Within r2SCAN, La3FeO6 (P3m1) is found to have a directional harmonic mean hole mass ⟨1/m_h*⟩⁻¹ of 2.879 m₀ and a max. atomic spin moment m_s of 3.989 μB. Bi2Se3 (Pnma) was studied in PBE+D3(BJ) (remark: doubtful), where its directional harmonic mean hole mass ⟨1/m_h*⟩⁻¹ equals 0.325 m₀. Measurements on Bi2Se3 (R-3m) find a hole mass of 0.12 m_e. Within LDA, CdPO3 (R3) (+1.2% uniaxial strain along [0001]) (remark: doubtful) is found to have a directional harmonic mean hole mass ⟨1/m_h*⟩⁻¹ of 5.023 m₀. YScAl2N4 (C2) was studied in PBEsol, where its directional harmonic mean hole mass ⟨1/m_h*⟩⁻¹ equals 0.410 m₀ and its energy measured from that of the Pmm2 ordering with an unlike-pair fraction of 46% equals 13.61 meV atom⁻¹. Within PBE+D3, Sb2STe2 (R3m) is found to have a directional harmonic mean hole mass ⟨1/m_h*⟩⁻¹ of 0.200 m₀, a Voigt–Reuss–Hill shear modulus of 23.02 GPa, a VRH-averaged elastic modulus E of 57.58 GPa, an elastic modulus C11 of 81.28 GPa and an elastic modulus C12 of 26.24 GPa. InAl3N4 (P3m1) was studied in PBE+D3(BJ), where its directional harmonic mean hole mass ⟨1/m_h*⟩⁻¹ equals 0.720 m₀. Within optB88-vdW, Ga2AlN3 (Immm) (+1% uniaxial strain along [001]) is found to have a directional harmonic mean hole mass ⟨1/m_h*⟩⁻¹ of 0.600 m₀. cubic perovskite KNbO3 was studied in RPBE (remark: doubtful), where its directional harmonic mean hole mass ⟨1/m_h*⟩⁻¹ equals 1.552 m₀.